DFT results

When Hf2ZrTi2N5 [Imm2] is calculated with PET-OMat-S (machine-learned potential), the heat of formation is -1.78 eV per atom.
We ran DFT-LDA on a freestanding sheet of 2H-WSSe (1 layer) (remark: doubtful: it includes the strain energy of another functional's geometry) and found that its heat of formation is -0.76 eV per atom.
We ran DFT (PBEsol) on ordered PtGe0.5Si0.5 [Pm, monoclinic] and found that its heat of formation is -0.62 eV per atom.
We ran DFT (PBEsol) on PtNiSi2 [P4mm, tetragonal] and found that its heat of formation is -0.57 eV per atom.
When Si2GeN4 [Imma, orthorhombic] is calculated with PBE+D2 (remark: doubtful: it includes the strain energy of another functional's geometry), the heat of formation is -0.71 eV per atom.
When CoAgAl2 [P4mm, tetragonal] is calculated with DFT (PBE) (remark: doubtful: it includes the strain energy of another functional's geometry), the heat of formation is -0.11 eV per atom.
We ran DFT (PBEsol) on Cr3TaCN3 [P3m1, trigonal] and found that its heat of formation is -0.58 eV per atom.
When YCu2Ge2 [I4/mmm, tetragonal] is calculated with r2SCAN meta-GGA (remark: doubtful: it includes the strain energy of another functional's geometry), the heat of formation is -0.56 eV per atom.
We ran PBE+D3(BJ) on WMoSe2Te2 [Imm2] and found that its heat of formation is -0.38 eV per atom.
We ran DFT (PBEsol) on AgInS2 [Ama2] and found that its heat of formation is -0.39 eV per atom.
We ran PET-OMat-S (machine-learned potential) on RuPt [P-6m2, hexagonal] and found that its heat of formation is 0.11 eV per atom.
When a freestanding sheet of MnBi2Te4 [R-3m, rhombohedral] (1 layer) is calculated with MACE-MPA-0+D3(BJ) (machine-learned potential), the heat of formation is -0.15 eV per atom.
We ran PET-OMat-S (machine-learned potential) on AgCuAl3 [P3m1, trigonal] and found that its heat of formation is -0.06 eV per atom.
We ran MACE-MPA-0 (machine-learned potential) on ZrSnGeSi3N8 [Pm, monoclinic] and found that its heat of formation is -0.60 eV per atom.
We ran DFT (PBEsol) on SnGe2SiO8 [Pmmn] and found that its heat of formation is -1.94 eV per atom.
When NbWSi4 [Cmmm] is calculated with DFT (PBEsol), the heat of formation is -0.51 eV per atom.
We ran DFT (PBE) on ordered Sn0.1Ge0.1Si0.8 [P1, triclinic] (remark: doubtful: it includes the strain energy of another functional's geometry) and found that its heat of formation is 0.06 eV per atom.
We ran DFT (PBE) on Al3GaP3As [Cm, monoclinic] and found that its heat of formation is -0.54 eV per atom.
We ran SevenNet-0 (machine-learned potential) on ordered Sn0.375Si0.375Ge0.25 [P1, triclinic] and found that its heat of formation is 0.23 eV per atom.
When a freestanding sheet of V2MoReS8 is calculated with PET-OMat-S (machine-learned potential), the heat of formation is -0.85 eV per atom.
When SnZnSSe [R3m, rhombohedral] is calculated with rVV10 (remark: doubtful: it includes the strain energy of another functional's geometry), the heat of formation is -0.53 eV per atom.
When SnSiGe2 [I-42d] is calculated with LAK, the heat of formation is 0.07 eV per atom.
When NiAuCu2In2 [P3m1, trigonal] is calculated with DFT-LDA (remark: doubtful: it includes the strain energy of another functional's geometry), the heat of formation is -0.03 eV per atom.
We ran MACE-MPA-0 (machine-learned potential) on MnCu2 [P-3m1, trigonal] and found that its heat of formation is 0.14 eV per atom.